MgHgSe2 (space group Pmn21); r2SCAN+rVV10; Mg phonon band center: 247 cm⁻¹; Hg phonon band center: 58 cm⁻¹; Se phonon band center: 141 cm⁻¹
Ba2AuN2 (space group C2/c); r2SCAN meta-GGA; Ba phonon band center: 87 cm⁻¹; Au phonon band center: 45 cm⁻¹; N phonon band center: 449 cm⁻¹
Cu2ZnSiTe2Se2 (space group Fmm2); r2SCAN meta-GGA; Cu phonon band center: 125 cm⁻¹; Zn phonon band center: 130 cm⁻¹; Si phonon band center: 323 cm⁻¹; Te phonon band center: 123 cm⁻¹; Se phonon band center: 154 cm⁻¹
MgBeO2 (space group Pna21); r2SCAN meta-GGA; Mg phonon band center: 363 cm⁻¹; Be phonon band center: 648 cm⁻¹; O phonon band center: 497 cm⁻¹